Computed values

- cesium hexafluorotitanate(IV) (Fm3̄m, no. 225): hybrid DFT (HSE06) computed minimum direct energy gap 7.435 eV
- ordered inverse spinel dizinc titanate, Bi_Zn center (6-fold site), 1/8 substitution: DSH (remark: doubtful) computed largest energy gap near the Fermi level 2.259 eV; vs expt.: undoped Zn2TiO4 (cubic inverse spinel, Fd-3m): optical gap = 3.44 eV (direct Tauc plot, phase assigned within multiphase powder, diffuse reflectance Tauc plot)
- Y2Mo2O7 (I41/amd), C substituting for O (next to 4 Y), 1 in 28: hybrid DFT (HSE06) (remark: doubtful: the cells may be in different spin or electronic states, so their differences needn't come from the stated change) near-Fermi-level density of states (DOS, window half-width ≈ 0.4 eV) 0.083 states/eV per atom, spin polarisation in the vicinity of the Fermi level 90.91 %
- Sn₂PbGe₂STe₄ (P1, no. 1): DFT-LDA E_f -0.24 eV atom⁻¹
- Sc₄NS (C2/m, no. 12), (0 1 0) slab, 10.0 Å thick: DFT-LDA vacuum work function 3.13 eV
- TaTiNb₁₆ (C2/m, no. 12): DFT (r2SCAN) computed E_gap 0.00 eV
- Ba2SrPd (Immm), (010) surface, 12.1 Å film: DFT (r2SCAN) near-Fermi-level density of states (DOS, window half-width ≈ 0.2 eV) 0.915 states/eV per atom
- Ba₃Hf₂VO₉ (P3̄m1, no. 164), neutral v_Hf center, periodic cell with 30 atoms: hybrid DFT (HSE06) (remark: doubtful) near-Fermi-level density of states (DOS, window half-width ≈ 0.4 eV) 0.067 states/eV per atom
- FeCo₅Pt₆ (P4/mmm, no. 123): MACE-MPA-0 (machine-learned potential) Hill shear modulus 107.9 GPa, E_Hill 280.3 GPa, c11 420.8 GPa, c12 111.0 GPa, c13 181.2 GPa, c33 305.7 GPa
- ZrPd₂Cu (I4/mmm, no. 139), (1 0 0) slab, 5.9 Å thick: DFT (r2SCAN) computed E_gap 0.00 eV
- Ti₈Al₂CN₅ (P3̄m1, no. 164), Zn_Al center, 25% Zn doping: DFT (r2SCAN) near-Fermi-level density of states (DOS, window half-width ≈ 0.4 eV) 0.367 states/eV per atom
- cadmium diarsenide (I4₁22, no. 98), Bi_Cd center, 1/8 substitution: r2SCAN+rVV10 (remark: doubtful: the moment doesn't fit the electron count, so bands are partly filled on this k-mesh) total magnetic moment per cell 0.645 μ_B, highest spin magnetic moment among all atomic sites 0.179 μ_B
- Sc₂HfPd₃Ge₃ (Amm2, no. 38): PET-OMat-S (machine-learned potential) lowest zone-center optical phonon frequency (negative if imaginary) 70.17 1/cm
- NbRhCu₄ (F4̄3m, no. 216), Mo_Nb center, 1/4 substitution: DFT (r2SCAN) near-Fermi-level density of states (DOS, window half-width ≈ 0.4 eV) 0.455 states/eV per atom
- neptunium disilicide (C2/c, no. 15): DFT (r2SCAN) near-Fermi-level density of states (DOS, window half-width ≈ 0.4 eV) 0.708 states/eV per atom, highest spin magnetic moment among all atomic sites 3.659 μ_B
- Cs₂TaBr₂I₄ (C2/m, no. 12), (1 1 0) slab, 6.4 Å thick: hybrid DFT (HSE06) near-Fermi-level density of states (DOS, window half-width ≈ 0.2 eV) 0.437 states/eV per atom
- AgPd₃Au₂Sn₈ (Pm, no. 6): DFT (PBEsol) near-Fermi-level density of states (DOS, window half-width ≈ 0.4 eV) 0.367 states/eV per atom, alloy formation enthalpy from the R3̄m parent compounds Pd₂AuSn₄ and Ag₂AuSn₄ 4.256 meV atom⁻¹
- HfZr2Se2Te4 (Cm), sheet, 1 layer: HSE03 valence band maximum below the vacuum level 4.98 eV
- CaPb₂O₂Cl₂, neutral V_Cl center in a sheet, periodic cell with 35 atoms: hybrid DFT (HSE06) (remark: doubtful) valence band maximum below the vacuum level 4.04 eV
- Co₂Al₅ (P6₃/mmc, no. 194): HSEsol near-Fermi-level density of states (DOS, window half-width ≈ 0.4 eV) 0.148 states/eV per atom
- Pt₃Cu₂ (P3̄m1, no. 164), (101̄0) slab, 9.4 Å thick: DFT-LDA (remark: doubtful: it includes the strain energy of another functional's geometry) surface energy 2.43 J/m2
- HfZr₂TaSe₈ (P2/m, no. 10), S_Se center (site 3 of 4), 1/16 substitution: rev-vdW-DF2 near-Fermi-level density of states (DOS, window half-width ≈ 0.4 eV) 0.307 states/eV per atom
- Nb₂IrAl₃, thin film exposing the (101̄0) face, film thickness ~9 Å, plane indexed on the ordered lattice, Ga replacing the outermost Al atoms: DFT (PBEsol) vacuum work function 3.99 eV
- Ba₂Pd₄CuSn₃ (P4̄m2, no. 115), Cs_Ba center, 1/8 substitution: r2SCAN+SOC near-Fermi-level density of states (DOS, window half-width ≈ 0.4 eV) 0.544 states/eV per atom
- Nb5V (C2/m), (010) surface, 6.8 Å film: hybrid DFT (HSE06) vacuum work function 4.74 eV
- Y₃CoTe (P2₁/m, no. 11), (0 1 0) slab, 3.9 Å thick: hybrid DFT (HSE06) (remark: doubtful: it includes the strain energy of another functional's geometry) surface energy 0.99 J/m2
- Co₇Ge (Pmm2, no. 25), neutral V_Co center (site 1 of 5), in the germanium-rich limit, using a cell of 32 atoms: DFT (r2SCAN) defect formation enthalpy ΔHf 1.87 eV
- TiMoGe₄ (F222, no. 22): HSEsol near-Fermi-level density of states (DOS, window half-width ≈ 0.2 eV) 0.296 states/eV per atom
- famatinite-type Cu₃AsSe₄: r2SCAN+D3(BJ)+SOC near-Fermi-level density of states (DOS, window half-width ≈ 0.4 eV) 0.338 states/eV per atom
- fluorite-type PtSn₂ (Fm3̄m, no. 225), (3 1 1) slab, 5.8 Å thick: hybrid DFT (HSE06) near-Fermi-level density of states (DOS, window half-width ≈ 0.2 eV) 0.356 states/eV per atom
- Ga₅AlAs₂Sb₄ (Pmm2, no. 25), neutral V_Ga center (site 3 of 5), 24-atom supercell, elemental reference states: r2SCAN+D3(BJ) defect formation enthalpy ΔHf 2.77 eV
- La₈Pd₂Se₂S₃O (C2/m, no. 12): DFT (PBEsol) V/N 24.8 Å³ per atom